crystal; system; method; remark; O 1s core ionization energy (relative to the vacuum level of the surface with no adsorbate, calibrated using one experimental peak) [eV]; O 1s binding energy shift relative to the substrate peak [eV]; O 1s initial-state shift vs. the substrate line [eV]; final-state (screening) contribution to the O 1s binding energy shift from the substrate line [eV]
surface of dried amorphous SiO2, with exposed Si atoms under strain and 1.4 free OH per square nanometre; "surface O atom (bonded to Si, and to Ta of the adsorbate; 0.9 Å below the adsorbate-free surface's top heavy atom) beside intact adsorbed TaCl5, areal coverage of 0.69 per square nanometer"; r²SCAN ΔSCF on r²SCAN+rVV10 geometries; "its lab check passed, but had no case like this; one small patch, and a learned potential made the glass; the surface is metastable, as it has a lower form; at best metastable, as a reacted form is lower; a bond of the surface opens"; 536.00; -2.17; -1.23; -0.94